Computed values

Within GLLB-SC, ordered Cd₀.₂₅Zn₀.₇₅S (space group #215) is found to have a reciprocal of the direction-averaged inverse hole effective mass of 0.421 m0.

ordered In₀.₂₅Ga₀.₇₅Se (space group #8) (under uniaxial strain of +1.5% in the [100] direction) was studied in PBE+D3(BJ), where its reciprocal of the direction-averaged inverse hole effective mass equals 0.204 m0, its energy difference ΔE with respect to the unstrained lattice equals 0.431 meV per atom and its tension-positive uniaxial stress equals 0.422 GPa.

Within LDA+SOC, an isolated sheet of ordered GeSe₀.₅Te₀.₅ (-1% in-plane uniaxial strain perpendicular to the shortest lattice vector) is found to have a reciprocal of the direction-averaged inverse hole effective mass of 0.216 m0.

Within PW91, LaLuO₆ScY (space group #146) is found to have a reciprocal of the direction-averaged inverse hole effective mass of 1.358 m0.

Within PBEsol, La₂O₇Si₂ (space group #11) ((001) biaxial strain, ε = +0.5%) is found to have a reciprocal of the direction-averaged inverse hole effective mass of 1.900 m0, an energy difference ΔE with respect to the unstrained lattice of 0.400 meV per atom and an average in-plane stress (σxx + σyy)/2 (tensile > 0) of 0.903 GPa.

Within PBEsol, ordered LiTa₀.₅Nb₀.₅O₃ (space group #148) is found to have a reciprocal of the direction-averaged inverse hole effective mass of 1.716 m0.

AlGaO₃ (space group #8) ((001) biaxial strain, ε = -1.6%) was studied in PBE, where its reciprocal of the direction-averaged inverse hole effective mass equals 3.342 m0, its energy difference ΔE with respect to the unstrained lattice equals 6.075 meV per atom and its average in-plane stress (σxx + σyy)/2 (tensile > 0) equals -5.547 GPa.

YScIn2N4 (space group Imma) (Imma order with 62% unlike pairs) was studied in PBEsol (remark: doubtful: the gap is so narrow that the bands may be inverted), where its reciprocal of the direction-averaged inverse hole effective mass equals 0.586 m0.

ordered Li₀.₈Na₀.₂F (space group #139) (+3.38% [001]/[100] shear strain) was studied in PBEsol, where its reciprocal of the direction-averaged inverse hole effective mass equals 2.243 m0, its energy difference ΔE with respect to the unstrained lattice equals 1.445 meV per atom and its stress in shear equals 1.509 GPa.

Bi2SSeTe (space group R3m) was studied in PBE+D3(BJ) (remark: doubtful: the gap is so narrow that the bands may be inverted), where its reciprocal of the direction-averaged inverse hole effective mass equals 0.176 m0.

O₆Sn₅Zn (space group #99) was studied in rev-vdW-DF2, where its reciprocal of the direction-averaged inverse hole effective mass equals 1.247 m0.

Within PBEsol, Mg3PH3 (space group Pm-3m) is found to have a reciprocal of the direction-averaged inverse hole effective mass of 0.701 m0, a VRH shear modulus G of 39.32 GPa, a modulus of elasticity (Hill average) of 95.04 GPa, an elastic stiffness constant C11 of 120.6 GPa and an elastic stiffness constant C12 of 21.24 GPa.

Within LDA, F₂Zn (space group #152) is found to have a reciprocal of the direction-averaged inverse hole effective mass of 2.758 m0.

Within PBE, PbAl2ZrO6 (space group R32) is found to have a reciprocal of the direction-averaged inverse hole effective mass of 1.371 m0.

ordered In₀.₄Al₀.₆As₀.₈Sb₀.₂ (space group #8) (cell parameters taken from Ga₂Al₃As₄Sb) was studied in PBEsol+D3, where its reciprocal of the direction-averaged inverse hole effective mass equals 0.200 m0.

columbite MgNb₂O₆ (+0.75% [100]/[010] shear strain) was studied in PBEsol, where its reciprocal of the direction-averaged inverse hole effective mass equals 2.125 m0, its energy difference ΔE with respect to the unstrained lattice equals 0.141 meV per atom and its stress in shear equals 0.513 GPa.

Within r²SCAN, NbO₆Pb₂Sc (space group #123) (cell parameters taken from Ca₂ScNbO₆) (remark: doubtful) is found to have a reciprocal of the direction-averaged inverse hole effective mass of 0.475 m0.

Within mBJ, Hf₂KO₆Sc (space group #38) is found to have a reciprocal of the direction-averaged inverse hole effective mass of 2.101 m0.

Within r²SCAN, K₂O₃Zr (space group #62) (+2.25% [001]/[010] shear strain) is found to have a reciprocal of the direction-averaged inverse hole effective mass of 2.416 m0, an energy difference ΔE with respect to the unstrained lattice of 0.563 meV per atom and a stress in shear of 0.445 GPa.

Within GLLB-SC, CaCl₄Pb (space group #129) is found to have a reciprocal of the direction-averaged inverse hole effective mass of 1.937 m0.

BaCu2O2 (space group I41/amd) (-4.5% biaxial strain in the (100) plane, other dimensions held) was studied in PW91, where its reciprocal of the direction-averaged inverse hole effective mass equals 0.673 m0.

O₃SrZr (space group #160) was studied in WC, where its reciprocal of the direction-averaged inverse hole effective mass equals 1.302 m0.

Within r2SCAN+D3(BJ), BrHg (space group #139) (ε = +1.6% along [100], all other strain components zero) (remark: doubtful) is found to have a reciprocal of the direction-averaged inverse hole effective mass of 0.760 m0.

Within PBE, GeO₇Sc₂Si (space group #8) ((010) biaxial strain, ε = +2.4%) is found to have a reciprocal of the direction-averaged inverse hole effective mass of 2.419 m0, an energy difference ΔE with respect to the unstrained lattice of 9.309 meV per atom and an average in-plane stress (σxx + σyy)/2 (tensile > 0) of 5.209 GPa.

Within PBEsol, BiLiO₂ (space group #166) is found to have a reciprocal of the direction-averaged inverse hole effective mass of 1.179 m0.

Within PBEsol, InN₆Sc₅ (space group #12) ((001) biaxial strain, ε = +1%) is found to have a reciprocal of the direction-averaged inverse hole effective mass of 0.535 m0, an energy difference ΔE with respect to the unstrained lattice of 2.863 meV per atom and an average in-plane stress (σxx + σyy)/2 (tensile > 0) of 4.016 GPa.

Within r2SCAN+rVV10, low cristobalite (O₂Si) (external pressure of 1.5 GPa) is found to have a reciprocal of the direction-averaged inverse hole effective mass of 2.009 m0.

Within PBEsol, ordered Zr₀.₅Ti₀.₅O₂ (space group #65) (+2% biaxial strain in (001), no Poisson relaxation) is found to have a reciprocal of the direction-averaged inverse hole effective mass of 2.367 m0.

Within PBEsol, O₇Sc₃Ta (space group #20) ((010) biaxial strain, ε = +0.8%) (remark: doubtful) is found to have a reciprocal of the direction-averaged inverse hole effective mass of 1.980 m0.

Within vdW-DF-cx, ordered Ge₀.₂₅Si₀.₇₅O₂ (space group #47) ((001) biaxial strain, ε = +0.8%) is found to have a reciprocal of the direction-averaged inverse hole effective mass of 1.248 m0, an energy difference ΔE with respect to the unstrained lattice of 2.525 meV per atom and an average in-plane stress (σxx + σyy)/2 (tensile > 0) of 5.961 GPa.

Within mBJ, Al5P3As2 (space group R3m) is found to have a reciprocal of the direction-averaged inverse hole effective mass of 0.432 m0.

GeC3O8 (space group C2) (+3% uniaxial strain along [100], other dimensions held) was studied in PBEsol, where its reciprocal of the direction-averaged inverse hole effective mass equals 2.029 m0, its energy difference ΔE with respect to the unstrained lattice equals 3.160 meV per atom and its tension-positive uniaxial stress equals 4.442 GPa.